DFT results

| compound | case | theory | remark | result |
|---|---|---|---|---|
| pristine (-111) facet of m-HfO2 | surface O atom (bonded to 3 Hf, and to Hf of the adsorbate; 0.3 Å below the adsorbate-free surface's top heavy atom) beside intact adsorbed HfI4, coverage 0.76 per nm² | r2SCAN ΔSCF on r2SCAN+rVV10 geometries | its lab check passed, but had no case like this | core-level O 1s binding energy (from the vacuum level of the adsorbate-free surface, calibrated to one measured line) 535.49 eV; core-level O 1s binding-energy shift (relative to the substrate's own line) 0.01 eV; initial-state part of the O 1s shift (relative to the substrate's own line) 0.13 eV; final-state (screening) part of the O 1s shift (relative to the substrate's own line) -0.12 eV |
| bare GaAs(111)B-(2×2) | reaction GaCl3(g) → GaCl2* + Cl* (dissociative adsorption) at two atoms of one trimer (bare As and bare As), 1.66 nm² cell | transition-state theory on rev-vdW-DF2//r2SCAN+rVV10 | r2SCAN+rVV10 missed its lab check on barriers | log10 of the rate of crossing the barrier in s⁻¹ (from the gas at 1 Torr, per free site, 400 °C) -0.7; log10 of the rate of crossing the barrier in s⁻¹ (from the gas at 1 Torr, per free site, 550 °C) -0.2; log10 of the rate of crossing the barrier in s⁻¹ (from the gas at 1 Torr, per free site, 700 °C) 0.2; log10 of the rate constant of crossing the barrier in s⁻¹ (from the adsorbed state, 400 °C) 5.2; log10 of the rate constant of crossing the barrier in s⁻¹ (from the adsorbed state, 550 °C) 6.6; log10 of the rate constant of crossing the barrier in s⁻¹ (from the adsorbed state, 700 °C) 7.6 |
| Si/Ti-terminated Ti5Si3(0001) with one Ti atom 3.8 Å below the surface replaced by Ga | - | rev-vdW-DF2 | run without spin, though it may be magnetic | height of Ga above the clean surface's top atoms -3.80 Å; displacement of Ga from the lattice site 0.05 Å; distance from Ga to the nearest Ti 2.57 Å; distance from Ga to the nearest Si 2.63 Å; Bader charge of Ga -0.09 e; largest displacement of a host atom 0.05 Å |
| Ce:ZrO2 in the antipolar Pbca phase, 12.5 cation% Ce | clamped to the polar phase's (001) plane at +2% biaxial strain, in its own lowest orientation, one quasi-random Zr28Ce4O64 cell | r2SCAN+rVV10 | - | effective coordination number of Ce 6.8; mean bond length of Ce 2.284 Å; effective coordination number of Zr 6.8; mean bond length of Zr 2.167 Å; effective coordination number of O 3.4; mean bond length of O 2.176 Å |